DFT results

L12 CrNi3 (Pm-3m, cubic)
functional: DFT (r2SCAN)
theoretical density: 8.626 g/cm3
avg. NN distance rNN: 2.495 Å
a: 3.528 Å
average distance from the Ni site to its 12 nearest neighbors: 2.495 Å

CsKLi2ZrTe4 (P2, monoclinic), cell parameters taken from CsKLi2ZrSe4
functional: DFT (PBEsol)
remark: doubtful
average ε∞: 6.310
directionally averaged long-wavelength refractive index: 2.512

ZrAlSb2 (Amm2, orthorhombic)
functional: DFT (r2SCAN)
ρ(300 K): 20.7 μΩ·cm

MgC2 (magnesium acetylide) (P42/mnm, tetragonal), +1.6% equibiaxial strain in (110), other strain components zero
functional: sX-LDA
calculated band-gap energy: 3.50 eV

CuPt7Ge2 (Cm, monoclinic)
functional: SevenNet-0 (machine-learned potential)
shear modulus (VRH average): 22.55 GPa
Young's modulus (Voigt–Reuss–Hill average): 64.75 GPa
Poisson's ratio (Hill): 0.436
longitudinal wave speed cL in a polycrystal: 3.537 km/s
polycrystalline transverse sound velocity: 1.191 km/s
ΘD (elastic): 158.6 K

CoAlCu (I4mm, tetragonal)
functional: DFT (PBEsol)
bulk elastic modulus: 175 GPa

NaAg2InCl6 (R3, rhombohedral), biaxial ε∥ = -3%, (0001) plane
functional: DFT (r2SCAN)
E_strain: 6.554 meV/atom
mean in-plane stress (negative in compression): -1.409 GPa

Zn4SeS2Te (Cm, monoclinic)
functional: DFT (r2SCAN)
volume per atom: 22.5 Å^3/atom